DFT results

VMn3Br8 in R-3m, no. 166
functional: HSE06
sizes of the largest moments within atomic spheres (Mn): 4.55 μB
sizes of the largest moments within atomic spheres (V): 2.59 μB